| crystal | space group | case | functional | result | experiment |
|---|---|---|---|---|---|
| TmFe2B2 | I4/mmm | - | r2SCAN meta-GGA | formation enthalpy -0.4 eV per atom | - |
| SnGe2As3 | P-3m1 | - | r²SCAN+rVV10 | formation enthalpy 0.1 eV per atom | - |
| rhombohedral Bi | R-3m | (01-15) surface | r2SCAN meta-GGA | work function Φ 4.2 eV | Bi (rhombohedral, R-3m): work function 4.4 eV (photoelectric) |
| HfZn2Ge(1 1 1) surface | P4/mmm | - | r2SCAN meta-GGA | work function Φ 4.5 eV | - |
| SrLa4Si3O13(10-11) surface | P63 | - | r2SCAN meta-GGA | specific surface energy 1.2 J m-2 | - |
| Th5As4Te | C2/m | - | r2SCAN meta-GGA | G-modulus 43 GPa; Young's modulus 113 GPa | - |
| MnInAlSe4 | I-4 | - | HSEsol | atomic volume 26 Å^3/atom | - |
| Ir2In3 | P-3m1 | - | r2SCAN meta-GGA | theoretical density 12.46 g cm⁻³; energy relative to the most stable decomposition products 24 meV atom⁻¹; cohesive energy (E_coh) 4.52 eV per atom; total density of states (TDOS) at E_F 0.61 per eV per atom | - |
| V5Si4 | Pnma | (031) surface | r2SCAN meta-GGA | specific surface energy 2.0 J m-2 | - |
| Ba2AuZn3 | Fmmm | - | r2SCAN meta-GGA | theoretical density 6.60 g cm⁻³; energy relative to the most stable decomposition products 32 meV atom⁻¹; cohesive energy (E_coh) 2.37 eV per atom; total density of states (TDOS) at E_F 0.56 per eV per atom | - |
| InSbSe | Pm | - | r²SCAN+rVV10 | formation energy of a surface Se vacancy 1.33 eV | - |
| Na2Re3Se6 | C2/c | arsenic at the selenium position | the study of a defect (r²SCAN+rVV10, against HSE06's band edges) | defect formation energy at mid-gap under the most favorable growth conditions 0.34 eV | - |